DFT results

crystal & space group & system & theory & remark & vacuum work function [eV] \\
\hline
Co7Ge3(100) surface & C2/m, No. 12 & 12.0 Å film & DFT (PBEsol) & - & 4.8 \\
V8Pt & - & film with its surfaces parallel to the (101) planes, about 11 Å thick ({310} on the underlying cubic axes), with Nb for the outermost V & DFT (PBEsol) & - & 3.7 \\
Ag5Cu4(010) surface & Fmmm, No. 69 & 4.0 Å film & optPBE-vdW & doubtful & 4.7 \\
Au2AgZn & P4/mmm & (110) surface, 4.2 Å film & HSE06 hybrid DFT & - & 4.5 \\
V2IrC & R3m & (11-20) surface, 8.5 Å film & r2SCAN meta-GGA & - & 4.2 \\
Ca2ScPd3 & - & film with its surfaces parallel to the (101) planes, about 10 Å thick (on the ordered crystal's own axes), with Li for the outermost Ca & DFT (PBEsol) & - & 3.7 \\
Lu2Ni2In & - & film with its surfaces parallel to the (100) planes, about 7 Å thick, with Sc for the outermost Lu & HSE06 hybrid DFT & - & 3.1 \\
PtTa2S6 & C2/m, No. 12 & isolated sheet, 1 layer & rev-vdW-DF2 & - & 5.6 \\
YZn4Ga2(100) surface & Cmmm, No. 65 & 10.1 Å film & DFT (PBEsol) & - & 4.3 \\
Nb2W3Mo4(11-20) surface & P-3m1, No. 164 & 6.7 Å film & r2SCAN+SOC & - & 4.7 \\
TaVMo & - & film with its surfaces parallel to the (100) planes, about 8 Å thick (on the ordered crystal's own axes), with Nb for the outermost V & rMS-RPBEl & - & 3.8 \\
Ni2TeSe3 & - & sheet & r2SCAN+rVV10 & - & 4.9 \\
MgHfCuZn(110) surface & F-43m, No. 216 & 4.5 Å film & r2SCAN+SOC & - & 3.9 \\
Sc4HfCu5(101) surface & P4/mmm, No. 123 & 9.4 Å film & DFT (PBEsol) & - & 3.7 \\
Y3PdIn2Al3(10-10) surface & P-62m, No. 189 & 18.5 Å film & HISS & - & 3.6 \\
PtSi & - & film with its surfaces parallel to the (110) planes, about 8 Å thick & r2SCAN meta-GGA & - & 4.8 \\
BaMo3Te3 & - & (0001) film, about 11 Å thick, with Sr for the outermost Ba & r2SCAN meta-GGA & - & 3.4 \\
CrB & - & film with its surfaces parallel to the (100) planes, about 9 Å thick, with W for the outermost Cr & r2SCAN meta-GGA & - & 4.9 \\
CaPd2Sn & - & film with its surfaces parallel to the (001) planes, about 11 Å thick (on the ordered crystal's own axes), with Mg for the outermost Ca & HSE06 hybrid DFT & - & 4.0 \\
Ta2Nb2CN & P3m1 & (11-20) surface, 4.7 Å film & HSE06 hybrid DFT & - & 3.5 \\
TiGa2(001) surface & I4_1/amd, No. 141 & 18.1 Å film & HSE06 hybrid DFT & - & 4.1 \\
InAlSe3 & - & arsenic replacing selenium (next to 3 Al) in a sheet, 2.78% As & r2SCAN meta-GGA & doubtful & 6.6 \\
Ti3MoCo2(101) surface & P4/mmm, No. 123 & 8.6 Å film & HISS & - & 3.9 \\
D019 Ti3Al(10-11) surface & - & 6.7 Å film & DFT (PBEsol) & - & 4.0 \\